{"formula": "Lu5Sb3S", "sg": "P63/mcm", "xc": "PBEsol", "average volume per atom [A^3/atom]": 23}